[GW (G₀W₀@PBE)] rhombohedral ScGa2AlO6 (R3, #146), -2.25% (0001) biaxial strain: calculated electronic band gap = 6.52 eV